Calculated properties

- Cs₂Pd₂PtSe₄ (Fmmm, orthorhombic): GGA-PBEsol G_VRH 8.81 GPa, isotropic Young's modulus in the Voigt–Reuss–Hill (VRH) scheme 22.98 GPa, ω_max(Γ) of the simulation cell 249.5 cm-1, ΔH_mix relative to Cs₂Pt₃Se₄ (Fmmm) and Cs₂Pd₃Se₄ (Fmmm) -2.686 meV/atom, isotropic Poisson ratio (VRH) 0.305, polycrystalline P-wave velocity 2.208 km/s
- Co₂Ga₂Ge (P3̄m1, trigonal): SevenNet-0 (machine-learned potential) G_VRH 36.67 GPa, isotropic Young's modulus in the Voigt–Reuss–Hill (VRH) scheme 100.9 GPa, elastic stiffness coefficient c11 181.7 GPa, elastic stiffness coefficient c12 117.0 GPa, elastic stiffness coefficient c13 101.8 GPa, elastic stiffness coefficient c33 221.5 GPa
- Ni₂PtAu₉ (C2/m, monoclinic): EAM (force field) G_VRH 33.70 GPa, isotropic Young's modulus in the Voigt–Reuss–Hill (VRH) scheme 94.72 GPa, ω_max(Γ) of the simulation cell 193.7 cm-1, ΔH_mix relative to PtAu₃ (R3̄m) and NiAu₃ (R3̄m) -0.071 meV/atom, isotropic Poisson ratio (VRH) 0.406, polycrystalline P-wave velocity 3.415 km/s
- Na₂ZnSnSe₂S₂ (C2, monoclinic): GGA-PBEsol G_VRH 6.19 GPa, isotropic Young's modulus in the Voigt–Reuss–Hill (VRH) scheme 17.30 GPa, ω_max(Γ) of the simulation cell 322.7 cm-1, ΔH_mix relative to Na₂ZnSnS₄ (I4̄2m) and Na₂ZnSnSe₄ (I4̄2m) 1.755 meV/atom, isotropic Poisson ratio (VRH) 0.397, polycrystalline P-wave velocity 3.174 km/s
- MnZnP₂O₇ (C2, monoclinic): SevenNet-l3i5 (machine-learned potential) G_VRH 41.38 GPa, isotropic Young's modulus in the Voigt–Reuss–Hill (VRH) scheme 110.7 GPa, isotropic Poisson ratio (VRH) 0.338, polycrystalline P-wave velocity 6.624 km/s, speed of sound (shear waves, polycrystal) 3.277 km/s, Debye temperature (elastic) 484.8 K
- HfMoTi2Si4 (Pm): PET-OMat-S (machine-learned potential) G_VRH 89.27 GPa, isotropic Young's modulus in the Voigt–Reuss–Hill (VRH) scheme 225.8 GPa, isotropic Poisson ratio (VRH) 0.265, polycrystalline P-wave velocity 6.510 km/s, speed of sound (shear waves, polycrystal) 3.683 km/s, Debye temperature (elastic) 492.1 K
- Ag₂InF₅ (Immm, orthorhombic): PET-MAD-S 1.6 (machine-learned potential) (remark: doubtful: the cell is unstable against strain in DFT) G_VRH 16.18 GPa, isotropic Young's modulus in the Voigt–Reuss–Hill (VRH) scheme 44.57 GPa, isotropic Poisson ratio (VRH) 0.377, polycrystalline P-wave velocity 3.699 km/s, speed of sound (shear waves, polycrystal) 1.644 km/s, Debye temperature (elastic) 225.2 K
- Nb₃Ir₂NiZnAl₂ (Amm2, orthorhombic): MACE-MPA-0 (machine-learned potential) G_VRH 73.36 GPa, isotropic Young's modulus in the Voigt–Reuss–Hill (VRH) scheme 193.2 GPa, isotropic Poisson ratio (VRH) 0.317, polycrystalline P-wave velocity 5.203 km/s, speed of sound (shear waves, polycrystal) 2.693 km/s, Debye temperature (elastic) 361.2 K
- HgZnCdSe3 (Cc): PET-OMat-S (machine-learned potential) G_VRH 18.28 GPa, isotropic Young's modulus in the Voigt–Reuss–Hill (VRH) scheme 48.45 GPa, ω_max(Γ) of the simulation cell 194.3 cm-1, ΔH_mix relative to HgZn₂Se₃ (Cc) and HgCd₂Se₃ (Cc) 2.016 meV/atom, isotropic Poisson ratio (VRH) 0.325, polycrystalline P-wave velocity 3.399 km/s
- Mn3PtN (P-4m2): SevenNet-0 (machine-learned potential) (remark: doubtful) G_VRH 36.63 GPa, isotropic Young's modulus in the Voigt–Reuss–Hill (VRH) scheme 101.6 GPa, isotropic Poisson ratio (VRH) 0.387, polycrystalline P-wave velocity 4.438 km/s, speed of sound (shear waves, polycrystal) 1.904 km/s, Debye temperature (elastic) 277.6 K
- CuAlI4 (I-4): GGA-PBEsol G_VRH 7.19 GPa, isotropic Young's modulus in the Voigt–Reuss–Hill (VRH) scheme 17.10 GPa, elastic stiffness coefficient c11 14.99 GPa, elastic stiffness coefficient c12 1.46 GPa, elastic stiffness coefficient c13 9.19 GPa
- Sr₂MnMgO₂Se₂ (Cm, monoclinic): PET-OMat-S (machine-learned potential) G_VRH 24.95 GPa, isotropic Young's modulus in the Voigt–Reuss–Hill (VRH) scheme 64.72 GPa, ω_max(Γ) of the simulation cell 613.9 cm-1, isotropic Poisson ratio (VRH) 0.297, polycrystalline P-wave velocity 4.580 km/s, speed of sound (shear waves, polycrystal) 2.461 km/s